DFT results

Within r²SCAN+rVV10, PbSiSe3 [#12] is found to have a main component Vzz of the EFG tensor at Pb of 21.4 ×10²¹ V/m², an EFG asymmetry (Pb) of 0.91, a main component Vzz of the EFG tensor at Si of -3.09 ×10²¹ V/m² and an EFG asymmetry (Si) of 0.66.
Within r²SCAN+rVV10, Y2InTe4 [#227] is found to have a Bader volume averaged over Y sites of 16.6 Å3, a Bader volume averaged over In sites of 28.1 Å3 and a Bader volume averaged over Te sites of 47.7 Å3.
Within r2SCAN, Sc3Mn2PdGe3 [#38] is found to have a net magnetization of 0.00 μB/atom.
Na7H5O [Cmcm] was studied in r2SCAN, where its electron effective mass along the c axis equals 0.45 m_e, its effective mass of electrons along the crystallographic a axis equals 0.90 m_e and its electron effective mass along the b axis equals 1.9 m_e.